According to r²SCAN, the (001) face of monoclinic SrN (strontium nitride) (C2/m, #12) (19.9 Å thick film) has a mean distance to the nearest neighbour of 2.204 Å, a distance between the film's outermost nuclei of 18.49 Å and a shortest distance between two atoms of 1.208 Å. At the LDA level, a neutral vacant phosphorus site (VP) in rhombohedral SbP (R3m, #160) (32-atom supercell, Sb-rich conditions) (remark: doubtful: it includes the strain energy of another functional's geometry) shows a formation energy of 1.6 eV. According to PBEsol, orthorhombic SrAuP (strontium gold phosphide) (Pmmm, #47) has a density of states within about 0.4 eV of the Fermi level of 0.253 states/eV per atom. At the PBEsol level, tetragonal Nb-Mo-Ru compound Nb3MoRu2 (P4/mmm, #123) (remark: doubtful) shows a density of states within about 0.2 eV of the Fermi level of 0.778 states/eV per atom.